## polar orthorhombic (Pca21) Hf0.5Zr0.5O2 with Zn on 6.25% of the cation sites and compensating vacancies on 3.12% of the O sites, stress-free, one quasi-random Hf15Zr15Zn2O62 cell, single domain, axis 1 the long one and 3 along the polarization as counted from fluorite
LDA results
remark: not checked against measurements
piezoelectric coefficient e33: -1.00 C m⁻²
piezoelectric coefficient e31: -0.41 C m⁻²
piezoelectric coefficient e32: -1.16 C m⁻²
piezoelectric coefficient e15: 0.11 C m⁻²
piezoelectric coefficient e24: 0.84 C m⁻²

## (001) rs-MgO/rs-BeO SL, P21 phase, 7/1 stacking of cation planes, no applied stress
r2SCAN+rVV10 results
remark: not checked against measurements; functionals give different space groups
calculated band-gap energy: 5.51 eV

## electron ionization of gaseous IrH(CO)₄ with neutral loss of IrH(CO)₃ to leave CO⁺ and 2 free electrons
B2GP-PLYP-D3(BJ)//ωB97X-D3(BJ) results
remark: not checked against measurements
E_th (thermochemical, 0 K): 15.28 eV

## reaction NbF₄(NCO)(g) → NbF₃(NCO)(g) + F(g)
r2SCAN-D4//ωB97X-D3(BJ) results
remark: not checked against measurements
bond strength (BDE, 0 K): 5.41 eV

## the gas-phase reaction ZnEtCl → ZnHCl + C2H4
ωB97M-V//PBE0-D3(BJ) results
remark: not checked against measurements
enthalpy of activation at 298 K (one step): 217.0 kJ mol⁻¹
single-step Gibbs free energy barrier at 298 K and 1 bar: 220 kJ mol⁻¹
single-step Gibbs free energy barrier at 500 K and 1 bar: 221 kJ mol⁻¹
single-step Gibbs free energy barrier at 700 K and 1 bar: 222 kJ mol⁻¹

## bare TiN(100), reaction Ru(EtCp)(dmpd) → Ru(dmpd)* + EtCp* (Ru(EtCp)(dmpd) = (2,4-dimethylpentadienyl)(ethylcyclopentadienyl)ruthenium) at a full inhibitor layer of pyridine (bound by pyridine → C5H4N* + ½ H2; 4.5 per nm²), less one molecule per cell,, 1.78 nm² cell, gas at 10 Pa
transition-state theory on r2SCAN+rVV10 results
remark: not checked against measurements; from a constrained structure, not a true saddle; its electronic state is in doubt; with estimated vibrations
Arrhenius activation energy of the surface reaction starting from the adsorbed state at 250 °C: 6.18 eV
log10 of the pre-exponential factor for the reaction from the adsorbed state in s⁻¹ at 250 °C: 13.9
log10 of the rate constant from the adsorbed state in s⁻¹ at 250 °C: -45.7

## ZrO₂:(Ga,Ta) in the polar Pca2₁ phase, on 6.25% and 6.25% of cation sites respectively, fully relaxed, one Zr₂₈Ga₂Ta₂O₆₄ special quasirandom structure (SQS), single-domain, x_1 along the long axis and x_3 along P, with P referenced to fluorite
LDA results
remark: not checked against measurements
elastic tensor component C44: 79 GPa
elastic tensor component C55: 83 GPa
elastic tensor component C66: 117 GPa

## otherwise H-covered Si(110), reaction SnH3* → SnH* + H2(g) (elimination from an adsorbed fragment; the group's H leaves with one of its own H atoms) at two bonded surface atoms (Si-SnH3 and Si-H), 1.25 nm² cell
transition-state theory on ωB97M-V//r2SCAN+rVV10 results
remark: not checked against measurements; a higher saddle may lie on the way; the surface rearranged as it relaxed
log10 of the rate constant in s⁻¹ at 400 °C: 1.9
log10 of the rate constant in s⁻¹ at 600 °C: 4.5
log10 of the rate constant in s⁻¹ at 800 °C: 6.2
log10 of the rate constant in s⁻¹ at 1000 °C: 7.3